ZrCp(NMe2)3 adsorbed on bare Ir(111), coverage 0.98 × 10¹⁴ cm⁻², molecular state by r²SCAN+rVV10 (remark: at best metastable, as a reacted form is lower in r2SCAN+rVV10) => shortest bond length between an N atom of the adsorbate and an Ir atom of the surface 2.18 Å, maximum change in Zr–C bond length upon adsorption 0.146 Å, maximum change in Zr–N bond length upon adsorption 0.126 Å, maximum change in C–H bond length upon adsorption 0.023 Å